DFT results

| Formula | Case | Functional | Remark | Vertical level above valence band of GaN (charge +1 to 0) [eV] | Relaxation energy after the vertical transition (charge +1 to 0) [eV] | Vertical level above valence band of GaN (charge 0 to +1) [eV] | Relaxation energy after the vertical transition (charge 0 to +1) [eV] | Mass-weighted displacement ΔQ between the charge states (+1/0) [amu^½ Å] |
|---|---|---|---|---|---|---|---|---|
| vacant N site near the boundary between Si3N4 and GaN(1-100) | 0.5 Å deep in GaN from interface 2, site coordinated by 3 Ga and 1 Si | HSE06 | one site in one model; this method missed its lab check; includes rebonding | 3.42 | 1.01 | 1.48 | 0.93 | 4.7 |